Computed values

At the RPBE//rev-vdW-DF2 level, the reaction Rh(Cp)* + H* → Rh* + CpH* on Rh(100) (remark: only an estimate, as no saddle converged) shows an E_act vs. separately adsorbed reactants of 2.15 eV. According to r2SCAN+rVV10 with HSE06 band edges, an interstitial gold atom in stibnite Sb2S3 (remark: a lower state may be missing) has a zero-phonon line energy E_ZPL for capture of a hole by the defect with charge -1 of 1.01 eV, a Franck-Condon shift dFC for capture of a hole by a center of charge -1 of 0.41 eV and an emission bandwidth at 300 K for hole capture by a center of charge -1 of 0.35 eV. At the PBEsol on HSE06 geometries level, magnesium at the hafnium position neighboring sulfur at the oxygen position in monoclinic HfO2 (space group #14) (+1 charge state, spin-1/2, at the O site with 3 Hf neighbors at an average distance of 2.08 Å, near-C1 symmetry) (remark: this charge is never the stable one) shows a spin population summed over all Hf atoms of 0.04 electrons, a spin population summed over all Mg atoms of 0.00 electrons, a spin population summed over all O atoms of 0.43 electrons and a spin population summed over all S atoms of 0.53 electrons. According to HSE06-D3(BJ)//r2SCAN+rVV10, the ligand transfer F* + BCl3 → Cl* + BFCl2, which hands Cl to a top Al atom (originally bonded to 5 F) on amorphous AlF3 (1.39 nm² cell) (remark: r2SCAN+rVV10 missed its lab check on barriers; one site of one small amorphous model; the barrier may be largely the molecule's release from another site) has an activation barrier relative to the adsorbed state of 0.57 eV, a ΔETS (relative to the separated reactants) of -0.11 eV, an energy barrier of the back reaction from the adsorbed products of 0.81 eV and an overall barrier height with desorption, max(Ej − Ei) for state j after state i of 0.61 eV. According to optB86b-vdW on r2SCAN geometries, rhenium at the tungsten position in W2C (space group #162) (remark: not checked against measurements) has a solution energy of Re relative to bulk Re and bulk W of 0.53 eV. At the LAK on r2SCAN geometries level, an O atom (bonded to 1 In and 2 Ga; 2.75 Å from the defect) at an O vacancy (charge +2; the missing O was bonded to 2 In and 2 Ga; nearest metals Ga at 2.4 Å, In at 2.5 Å, Ga at 2.6 Å, In at 2.9 Å and In at 3.6 Å) in amorphous In-Ga-Zn oxide (In:Ga:Zn = 2:3:1) (remark: such values missed their lab check; a learned potential made the glass) shows an oxygen-17 quadrupolar coupling C_Q of 3.68 MHz. At the DD-PBE0 on HSE06 geometries level, calcium at the gallium position neighboring the nitrogen vacancy in GaN (charge +1, spin 1/2, about Cs symmetry, nucleus: Ga with 3 N at 1.88 to 1.89 Å, 3.61 Å from the atom with the most spin) (remark: rough, as it's sensitive to the k-mesh; the isotropic part lacks core polarization) shows a gallium-69 contact hyperfine constant of -11.5 MHz and an anisotropic part (A∥ − a_iso)/2 of the ⁶⁹Ga hyperfine interaction of 21.5 MHz. According to optB86b-vdW on r2SCAN geometries, cobalt diffusion by exchange with a vacancy in Ag (space group #225) (Ag-site substitutional–vacancy pair, vacancy also on the Ag site) (remark: not checked against measurements) has a migration barrier in all three dimensions of 0.77 eV, a highest transition-state energy among the impurity hops, referenced to the ground-state impurity–vacancy complex of 0.77 eV and a solute–vacancy binding energy (positive = attractive) of 0.02 eV. According to r2SCAN-D4//ωB97X-D3(BJ), the bimolecular gas-phase insertion step GeH2 + SiF4 → GeH2FSiF3 has a ΔH_rxn at 298 K of -77.7 kJ mol⁻¹. According to r2SCAN+rVV10, the etch step (*O)SiF3 + Cl(g) → *O• + SiClF3(g) (Cl• breaking the last Si-O back bond, from the Si side; once the site has reacted with 1 HF) on am-SiO2 with 4.1 F per nm² of surface (one Si at the site coordinated before the step to F at 1.56, 1.56 and 1.57 Å and O at 1.60 Å, 1.45 nm² simulation cell) (remark: this method missed its lab check on barriers; one patch of a glass that a learned potential made; one site of one small amorphous model; semilocal DFT tends to lower or remove radicals' barriers; the surface is metastable, as it has a lower form; without the halogen atom's spin-orbit coupling) has a ΔETS (relative to the separated reactants) of 0.80 eV. At the HSE06 level, a vacancy of Ti in anatase TiO2 (space group I41/amd) (net spin 1 μB at charge -3 and 0 μB at charge -4) (remark: one charge is never the lowest (negative U); the host also self-traps holes; such energies were too low in their lab check) shows a vertical photoionisation energy for hole release from charge state -3 of 2.79 eV. According to r2SCAN+rVV10 with PBEsol's Born charges and ε∞, P-doped rutile TiO2 (4 P on Ti sites and 1 Ti vacancy per 12 formula units) (lowest-energy configuration found, relaxed to zero stress, space group C2, ideal rutile axes with a ≤ b, single domain at 0 K and constant strain) (remark: this method missed its lab check; the rutile cell is partly reconstructed; undoped rutile TiO2 comes out much too soft) has a differential permittivity along c averaged over fields from −1 to +1 MV/cm of 21.2, an induced dipole moment per unit volume along c in a 1 MV/cm field of 1.79 μC cm⁻² and a charged energy density for a c-axis field of 1 MV/cm of 0.89 J/cm³. At the HSE06 on r2SCAN geometries level, an O atom (bonded to 2 In and 1 Zn; 2.96 Å from the defect) at an O vacancy (charge +2; the missing O was bonded to 3 In and 1 Zn; nearest metals Zn at 2.0 Å, In at 2.2 Å, In at 2.6 Å, Zn at 2.8 Å and In at 3.2 Å) in amorphous multicomponent oxide with In, Ga and Zn cations in a mole ratio of 2:1:2 (remark: such values missed their lab check; a learned potential made the glass) shows an oxygen-17 quadrupolar coupling C_Q of 4.01 MHz. According to LAK on r2SCAN+rVV10 geometries, 2H-MoTe2 (P63/mmc) with a substitutional N_Te density of 5.4×10²⁰ cm⁻³ (2.08% of the Te sublattice) (ordered uncharged dopants in a bulk layered crystal, r2SCAN+rVV10-optimized lattice of the undoped material, spin-orbit effects ignored) (remark: not checked against measurements) has a calculated Eg (undoped host) of 0.941 eV. At the optB88-vdW//rev-vdW-DF2 level, the dissociation of adsorbed Cp into adsorbed cyclo[CCHCHCHCH] and an adsorbed H atom on the Si-terminated Mo5Si3(110) surface (remark: not checked against measurements) shows a surface reaction energy ΔE, each adsorbate in its own cell of -0.31 eV. According to PBEsol on HSE06 geometries, silver at the hafnium position in ordered Hf0.5Zr0.5O2 (space group #7) (polar o-phase, alternating Hf and Zr (001) layers, charge state +1, total spin S = 1, near-C1 point symmetry) (remark: a lower, rearranged state exists) has a spin population summed over all Ag atoms of 0.12 electrons, a spin population summed over all Hf atoms of -0.01 electrons, a spin population summed over all O atoms of 1.92 electrons and a spin population summed over all Zr atoms of -0.03 electrons.